Computed values

Q: What does BEEF-vdW give for the (11-20) face of CoNi (space group P-6m2, no. 187) (6.1 Å film)?
A: The mean density of states in a window of roughly ±0.2 eV centred on EF is 1.409 states/eV per atom, the electron spin polarization in an energy window around EF is -79.95 % and the maximum local spin moment is 1.941 μ_B.

Q: What does r2SCAN meta-GGA give for the (110) face of FeCo5Ga4 (space group P4/mmm, no. 123) (6.0 Å film)?
A: The mean density of states in a window of roughly ±0.2 eV centred on EF is 0.480 states/eV per atom, the electron spin polarization in an energy window around EF is -10.76 % and the maximum local spin moment is 3.124 μ_B.

Task: estimate the HSEsol result for a (100)-oriented slab of BaPdGe3 (about 9 Å thick, with Ni for the outermost Pd) (remark: doubtful).
Answer: mean density of states in a window of roughly ±0.2 eV centred on EF 0.340 states/eV per atom

Q: What does HSE06 hybrid DFT give for Sc2Zr3Ni2 (space group C2/m)?
A: The mean density of states in a window of roughly ±0.2 eV centred on EF is 0.700 states/eV per atom.

Task: estimate the DFT-LDA result for YSc4 (space group I4/m, no. 87).
Answer: mean density of states in a window of roughly ±0.2 eV centred on EF 1.910 states/eV per atom, GH 26.20 GPa, Young's modulus (Voigt–Reuss–Hill average) 68.12 GPa, second-order elastic constant C11 84.64 GPa, second-order elastic constant C12 37.91 GPa and second-order elastic constant C13 47.73 GPa

Task: estimate the DFT (PBEsol) result for the (001) face of Nb3WMo8 (space group Immm, no. 71) (14.2 Å film).
Answer: mean density of states in a window of roughly ±0.2 eV centred on EF 0.757 states/eV per atom

Q: What does DFT (PBEsol) give for the (110) face of WMn2Si (space group Fm-3m, no. 225) (4.1 Å film)?
A: The mean density of states in a window of roughly ±0.2 eV centred on EF is 1.087 states/eV per atom, the electron spin polarization in an energy window around EF is -24.04 % and the maximum local spin moment is 1.202 μ_B.

Task: estimate the r2SCAN+SOC result for the (100) face of Rh2Pt (space group Pnma, no. 62) (5.4 Å film).
Answer: mean density of states in a window of roughly ±0.2 eV centred on EF 2.084 states/eV per atom

Task: estimate the DFT (PBEsol) result for a (110)-oriented slab of Ta2WCu (about 9 Å thick, with Rh for the outermost Cu).
Answer: mean density of states in a window of roughly ±0.2 eV centred on EF 0.798 states/eV per atom

Task: estimate the rVV10 result for a sheet of TaPt2S3Se3 (space group Cm) (1 layer).
Answer: mean density of states in a window of roughly ±0.2 eV centred on EF 0.455 states/eV per atom

Task: estimate the r2SCAN meta-GGA result for a free-standing 2D crystal of Ag2MoBr6 (space group R-3, no. 148) (2 layers).
Answer: mean density of states in a window of roughly ±0.2 eV centred on EF 0.611 states/eV per atom, electron spin polarization in an energy window around EF 94.07 % and maximum local spin moment 1.970 μ_B

Q: What does DFT-LDA give for the (100) face of Pt3In (space group I4/mmm, no. 139) (8.1 Å film)?
A: The mean density of states in a window of roughly ±0.2 eV centred on EF is 0.828 states/eV per atom.

Q: What does r2SCAN+SOC give for Ta3Ru4Al (space group P4/mmm, no. 123)?
A: The mean density of states in a window of roughly ±0.2 eV centred on EF is 0.581 states/eV per atom.

Task: estimate the DFT (PBEsol) result for Fe3Pd5 (space group P4/mmm, no. 123).
Answer: mean density of states in a window of roughly ±0.2 eV centred on EF 0.685 states/eV per atom, electron spin polarization in an energy window around EF -53.54 %, GH 82.32 GPa, Young's modulus (Voigt–Reuss–Hill average) 216.6 GPa, second-order elastic constant C11 335.5 GPa and second-order elastic constant C12 89.96 GPa

Q: What does DFT (PBEsol) give for the (101) surface of Fe4Pt5Ni4 (space group I4/m) (3.4 Å film)?
A: The mean density of states in a window of roughly ±0.2 eV centred on EF is 1.143 states/eV per atom, the electron spin polarization in an energy window around EF is -63.69 % and the maximum local spin moment is 3.159 μ_B.

Task: estimate the MS-PBEl result for the (001) surface of Ti6Ru5Ir (space group Immm) (19.4 Å film).
Answer: mean density of states in a window of roughly ±0.2 eV centred on EF 0.486 states/eV per atom